First-principles data

OFR2 predicts that Ag replacing Ir (AgIr) (6-fold site) in Ge6Ir7Sc4 (Im-3m) (7.14% Ag doping) has a density of states within about 0.4 eV of the Fermi level of 0.398 states/eV per atom. optB88-vdW predicts that TaIr3 (R-3m) has a density of states within about 0.4 eV of the Fermi level of 0.410 states/eV per atom. optB88-vdW gives a neutral Pt vacancy (VPt) in CaGe2PdPt (I-4m2) (simulation box of 25 atoms) a density of states within about 0.4 eV of the Fermi level of 0.511 states/eV per atom. HSE06 predicts that Be replacing Si (BeSi) in Co3Si (P63/mmc) (substitution level 1/6) (remark: doubtful: the cell isn't fully relaxed) has a density of states within about 0.4 eV of the Fermi level of 0.278 states/eV per atom, a spin polarisation near the Fermi level of -15.92 %, a net spin moment of the cell of 32.74 μB and a largest spin moment on one atom of 2.006 μB.